Crystal  Case  Functional  Quadrupole coupling eQVzz/h of ¹¹B [MHz]  Net spin on the atom (in its Voronoi cell) [electrons]
h-BN  C_N–v_N, at the measured lattice, charge +1, spin 1/2, about Cs symmetry, nucleus: B with 2 N at 1.40 to 1.41 Å, 2.85 Å from the atom with the most spin  r²SCAN on HSE06 geometries  -4.04  -0.002